DFT results

| Compound | Space group | Functional | Remark | Enthalpy of mixing ΔH$_{mix}$ from the Pmmn end members PtZn and PtAu [meV/atom] |
|---|---|---|---|---|
| Pt$_{4}$Zn$_{3}$Au | Fmm2 | LDA | doubtful: it includes the strain energy of another functional's geometry | 1.914 |